{"compound": "amorphous 25.8La₂O₃–40.3TiO₂–34HfO₂ (mol%)", "method": "r2SCAN+rVV10", "remark": "a learned potential made the glass", "density (d) [g/cm3]": 6.377, "elastic modulus [GPa]": 99.8, "average number of nearest neighbors per cation": 6.41, "bond length averaged over all bonds [Å]": 2.248, "formation energy per atom [eV per atom]": -3.65}
{"compound": "amorphous Hf59Al18Zr18Ti5 oxide", "method": "r2SCAN+rVV10", "remark": "a learned potential made the glass", "density (d) [g/cm3]": 7.601, "elastic modulus [GPa]": 155, "average number of nearest neighbors per cation": 6.16, "bond length averaged over all bonds [Å]": 2.065, "formation energy per atom [eV per atom]": -3.61}
{"compound": "amorphous 29Y₂O₃–37.4HfO₂–33.5ZrO₂ (mol%)", "method": "r2SCAN with HSE06's shift", "remark": "a learned potential made the glass", "theoretical Tauc gap [eV]": 5.30, "refractive index at 633 nm": 2.065}
{"compound": "amorphous Al39Hf33Zr28 oxynitride with 5% N", "method": "r2SCAN+rVV10", "remark": "a learned potential made the glass", "density (d) [g/cm3]": 6.298, "elastic modulus [GPa]": 160, "average number of nearest neighbors per cation": 5.71, "bond length averaged over all bonds [Å]": 2.024, "formation energy per atom [eV per atom]": -3.41}
{"compound": "amorphous Si₂₆Se₇₄", "method": "r2SCAN with HSE06's shift", "remark": "a learned potential made the glass; this method failed a lab check: Tauc gap, between like materials", "theoretical Tauc gap [eV]": 2.12}
{"compound": "amorphous Si₀.₉₂Al₀.₀₈O₁.₀₈₄N₀.₅₈₄", "method": "r2SCAN with HSE06's shift", "remark": "a learned potential made the glass", "theoretical Tauc gap [eV]": 5.48, "refractive index at 633 nm": 1.695}
{"compound": "amorphous Ga83Zr17 oxide", "method": "r2SCAN+rVV10", "remark": "a learned potential made the glass", "density (d) [g/cm3]": 5.261, "elastic modulus [GPa]": 118, "average number of nearest neighbors per cation": 4.88, "bond length averaged over all bonds [Å]": 1.943, "formation energy per atom [eV per atom]": -2.31}
{"compound": "amorphous 62.4In₂O₃–20.5SiO₂–8.5Ga₂O₃–8.5HfO₂ (mol%)", "method": "r2SCAN with HSE06's shift", "remark": "a learned potential made the glass", "refractive index at 633 nm": 2.010}
{"compound": "amorphous Si₀.₉₂Mg₀.₀₈O₀.₆₇₈N₀.₈₂₈", "method": "r2SCAN with HSE06's shift", "remark": "a learned potential made the glass", "theoretical Tauc gap [eV]": 5.05, "refractive index at 633 nm": 1.831}
{"compound": "amorphous Sb₂₄Ga₁₂Ge₁₁.₅Se₅₂.₅", "method": "r2SCAN+D3", "remark": "a learned potential made the glass", "formation energy per atom [eV per atom]": -0.267}
{"compound": "amorphous As28Si25Se28S19", "method": "r²SCAN", "remark": "a learned potential made the glass", "static relative permittivity": 7.48}
{"compound": "amorphous In74Sn21Ge5 oxide", "method": "r²SCAN", "remark": "a learned potential made the glass", "static relative permittivity": 16.1}
{"compound": "amorphous 43.1Al₂O₃–46.2SiO₂–10.8P₂O₅ (mol%)", "method": "r2SCAN with HSE06's shift", "remark": "a learned potential made the glass", "theoretical Tauc gap [eV]": 6.32, "refractive index at 633 nm": 1.561}
{"compound": "amorphous 88.9HfO₂–7.2Y₂O₃–3.9Al₂O₃ (mol%)", "method": "r²SCAN", "remark": "a learned potential made the glass", "static relative permittivity": 19.4}
{"compound": "amorphous Zr76Hf14Ta10 oxide", "method": "r2SCAN+rVV10", "remark": "a learned potential made the glass", "density (d) [g/cm3]": 6.364, "elastic modulus [GPa]": 138, "average number of nearest neighbors per cation": 6.47, "bond length averaged over all bonds [Å]": 2.113, "formation energy per atom [eV per atom]": -3.60}
{"compound": "amorphous 51.6Ta₂O₅–43.8HfO₂–4.7La₂O₃ (mol%)", "method": "r2SCAN with HSE06's shift", "remark": "a learned potential made the glass", "theoretical Tauc gap [eV]": 4.75, "refractive index at 633 nm": 2.101}